Simulation summary

## Br$_{2}$C$_{2}$MgS$_{2}$Tm$_{4}$ in #164
r2SCAN+rVV10 results
remark: 4f moments left out
net magnetic moment: 0.00 μB/atom

## TmLuO2(O2) in P21/m
r2SCAN+rVV10 results
remark: 4f moments left out
net magnetic moment: 0.00 μB/atom

## As$_{2}$Os$_{3}$S$_{4}$ in #4
r2SCAN results
net magnetic moment: 0.00 μB/atom

## Cs$_{4}$F$_{10}$Mg$_{3}$ in #139
r2SCAN+rVV10 results
net magnetic moment: 0.00 μB/atom

## Pt3Al in I4/mmm
r2SCAN results
net magnetic moment: 0.00 μB/atom

## Mn9Al in P4/mmm
r2SCAN results
remark: the magnetic order is undecided
net magnetic moment: 0.37 μB/atom

## 2H-TaSe2 in P63/mmc
r2SCAN+rVV10 results
net magnetic moment: 0.00 μB/atom

## O$_{4}$SiZn$_{2}$ phase II
HSE06 results
net magnetic moment: 0.00 μB/atom

## Be$_{2}$Ir$_{3}$Si in #164
r2SCAN results
net magnetic moment: 0.00 μB/atom

## Ag$_{7}$F$_{48}$InMn$_{7}$Nd in #1
r2SCAN+U results
remark: 4f moments left out; the magnetic order is undecided
net magnetic moment: 0.22 μB/atom

## Ca$_{3}$InTe$_{4}$Tl in #164
r2SCAN results
net magnetic moment: 0.00 μB/atom

## Ca$_{3}$N$_{3}$Re in #176
r2SCAN results
remark: the magnetic order is undecided
net magnetic moment: 0.29 μB/atom

## N$_{2}$O$_{3}$Zr$_{8}$ in #12
r2SCAN results
net magnetic moment: 0.00 μB/atom

## Hf$_{4}$N$_{9}$RbTa$_{2}$ in #12
r2SCAN results
net magnetic moment: 0.00 μB/atom

## La$_{2}$Ni$_{2}$Zn in #71
r2SCAN results
net magnetic moment: 0.00 μB/atom

## TiCrFe2Sb2 in I-42d
PBEsol results
net magnetic moment: 0.00 μB/atom